Simulation summary

Task: estimate the PET-OMat-S (machine-learned potential) result for PdIrSi (P-62m, #189).
Answer: bulk modulus 211 GPa

Task: estimate the PBEsol result for Ni2MnGa (Fm-3m).
Answer: bulk modulus 185 GPa
Experimentally, it has a bulk modulus of 146 GPa (L2_1).

Q: What does PBEsol give for Y2AlN3 (P63mc, #186) (cell parameters taken from In2AlN3)?
A: The bulk modulus is 192 GPa.

Task: estimate the MACE-MPA-0+D3(BJ) (machine-learned potential) result for In3GaSe4 (P3m1).
Answer: bulk modulus 31 GPa